Calculated properties

1. body-centered cubic Ag, external pressure of 7.5 GPa: SCC-DFTB (tight binding) density of states within about 0.2 eV of the Fermi energy 0.336 states/eV per atom, average Fermi velocity 11.73 10⁵ m/s